Simulation summary

Calculations on Zn2AsF [R3m] with PBEsol yield a mean density of states in a window of roughly ±0.2 eV centred on EF of 0.044 states/eV per atom. Calculations on Li8Fe3Pt3Si2 [R32] with PBE yield a ΔHf of -0.29 eV/atom.